| formula | space group | system | theory | remark | result |
|---|---|---|---|---|---|
| tetragonal MgRa<sub>2</sub>F<sub>6</sub> | I4/mmm | neutral Ra monovacancy (VRa), 45-atom cell, from the pure elements | PBEsol | - | formation energy E<sub>f</sub> 12.6 eV |
| B1 ScS | - | W-for-Sc substitution (WSc), 1 in 16 | r²SCAN | - | cell parameter a 5.201 Å; avg. dopant–NN distance (6 neighbors) 2.614 Å; atomic volume change ΔΩ/Ω<sub>0</sub> -0.510 % |
| A15 AuV<sub>3</sub> | - | Sb-for-Au substitution (Sb<sub>Au</sub>), 12.5% Sb | MS-B86bl | - | density of states within about 0.4 eV of the Fermi energy 1.255 states/eV per atom |
| SnGe4Te5 | Cm | (010) surface, 8.4 Å film | HSE06@PBE | - | VBM depth below vacuum 4.6 eV |
| Na2LaBiTe4 | P2/m | neutral Na vacancy (site 2 of 2), 32-atom cell, from the pure elements | SevenNet-0 (machine-learned potential) | - | formation energy E<sub>f</sub> 1.9 eV |
| monoclinic AlGa<sub>3</sub>In<sub>4</sub>Sb<sub>8</sub> | Cm | Cd-for-Ga substitution (CdGa) (site 2 of 3), 1 in 6 | HSE06 | - | theoretical energy separation between the highest filled and lowest empty states 0.000 eV |
| Sc4CSeS2 | I4/mmm | - | LDA (VWN) | - | theoretical bandgap 0.0 eV |
| YPtP | P-6m2 | Sc substituting for Y, 1 in 12 | HSE06 | doubtful: it includes the strain energy of another functional's geometry | substitution energy 0.7 eV |
| rhombohedral InAuPd | R-3m | - | rev-vdW-DF2 | doubtful: it includes the strain energy of another functional's geometry | E<sub>form</sub> -0.2 eV atom⁻¹ |
| trigonal SnAuAs(11-20) surface | P3m1 | 3.9 Å film | r²SCAN | - | theoretical bandgap 0.0 eV |
| Sc5Ge3 | P63/mcm | Ag substituting for Sc (15-fold site), 1 in 20 | r²SCAN | - | substitution energy 2.0 eV |
| tetragonal ZnRh<sub>5</sub>Fe<sub>4</sub> | P4/mmm | - | WC | - | theoretical bandgap 0.0 eV |
| hexagonal Ag<sub>2</sub>Ti(10-11) surface | P6/mmm | 6.7 Å film | OFR2 | - | workfunction 4.4 eV |
| orthorhombic Ga<sub>3</sub>PAs<sub>2</sub> | C222<sub>1</sub> | - | r²SCAN | - | theoretical widest band gap in the vicinity of the Fermi level 1.410 eV; theoretical energy separation between the highest filled and lowest empty states 1.410 eV |
| L12 Pd<sub>3</sub>Ti | Pm-3m | Li-for-Ti substitution (LiTi), 1 in 8 | LAK | doubtful: it includes the strain energy of another functional's geometry | substitution energy 0.2 eV |
| tetragonal Ir<sub>5</sub>VNb<sub>4</sub> | P4/mmm | - | r²SCAN | - | density of states within about 0.2 eV of the Fermi energy 0.859 states/eV per atom |
| hexagonal CrY<sub>3</sub>BeS<sub>7</sub> | P6<sub>3</sub> | neutral native S interstitial (S<sub>i</sub>), 24-atom cell | r2SCAN+rVV10 | not the ground state | net magnetic moment of the simulation cell (spin only) 6 Bohr magnetons; largest atomic spin magnetic moment 2.689 Bohr magnetons |
| trigonal ZnHgSe<sub>2</sub> | P3m1 | Cd-for-Zn substitution (CdZn) (site 4 of 4), 1 in 12 | r²SCAN | - | cell parameter a 4.182 Å; c 27.71 Å; avg. dopant–NN distance (4 neighbors) 2.660 Å; atomic volume change ΔΩ/Ω<sub>0</sub> 0.963 % |
| orthorhombic Al<sub>2</sub>Au<sub>2</sub>U | Cmme | La-for-U substitution (LaU), 1 in 6 | PBEsol | not the ground state | substitution energy -2.5 eV |
| tetragonal Al<sub>4</sub>Cu<sub>2</sub>Ir<sub>2</sub>Ru(100) surface | I-4m2 | 8.1 Å film | PBEsol | - | surface energy γ 0.5 J m⁻² |
| tetragonal VNbY<sub>2</sub>O<sub>8</sub> | I-4m2 | - | PET-MAD-S 1.6 (machine-learned potential) | - | cell volume per atom 14 Å³/atom |
| trigonal CoOsBaO<sub>6</sub> | P312 | neutral H at an interstitial site (H<sub>i</sub>), 27-atom cell | r²SCAN | - | net magnetic moment of the simulation cell (spin only) 4 Bohr magnetons; largest atomic spin magnetic moment 0.907 Bohr magnetons |
| Ba2O | P4/nmm | (100) surface, 10.1 Å film | r2SCAN+SOC | - | workfunction 2.1 eV |
| Cu3Au-type Pt<sub>3</sub>Ti | - | Fe-for-Ti substitution (FeTi), 1 in 8 | optB88-vdW | doubtful | density of states within about 0.4 eV of the Fermi energy 0.659 states/eV per atom |
| rock-salt PuSe | - | W-for-Pu substitution (WPu), 1 in 16 | PBEsol | - | density of states within about 0.4 eV of the Fermi energy 2.832 states/eV per atom; spin polarisation in the vicinity of the Fermi level 89.01 %; net magnetic moment of the simulation cell (spin only) 84.47 Bohr magnetons; largest atomic spin magnetic moment 5.065 Bohr magnetons |
| tetragonal CoRh<sub>2</sub>Fe | I-4m2 | - | BLYP | - | density of states within about 0.2 eV of the Fermi energy 1.393 states/eV per atom; average Fermi velocity 2.528 10⁵ m/s; spin polarisation in the vicinity of the Fermi level 9.85 %; largest atomic spin magnetic moment 2.701 Bohr magnetons |
| trigonal Co<sub>8</sub>Rh<sub>5</sub>Ir<sub>3</sub> | P3m1 | - | HSE06 | doubtful: the cell isn't fully relaxed | density of states within about 0.4 eV of the Fermi energy 0.523 states/eV per atom; spin polarisation in the vicinity of the Fermi level -14.96 %; largest atomic spin magnetic moment 2.372 Bohr magnetons |
| Y5Ru4Ni | P4/mmm | - | MACE-MPA-0 (machine-learned potential) | - | bulk modulus K 95 GPa |
| tetragonal AlGaSb<sub>2</sub> | I-42d | Hg-for-Al substitution (HgAl), 1 in 10 | GAM | doubtful: it includes the strain energy of another functional's geometry | substitution energy 0.2 eV |
| monoclinic Bi<sub>2</sub>Sc<sub>3</sub>ZrLa<sub>4</sub>Sb<sub>2</sub> | C2 | - | HSE06 | doubtful: the cell and its end members may not have kept one structure | mixing enthalpy with respect to I4mm La<sub>2</sub>Sc<sub>2</sub>BiSb and I4mm La<sub>2</sub>Zr<sub>2</sub>BiSb 6.480 meV/atom |
| rhombohedral SnAlS<sub>2</sub>(11-20) surface | R-3m | 6.9 Å film | PBEsol | - | workfunction 5.4 eV |
| monoclinic FeMgF<sub>4</sub>(001) surface | C2/c | 7.1 Å film | BEEF-vdW | - | VBM depth below vacuum 5.3 eV |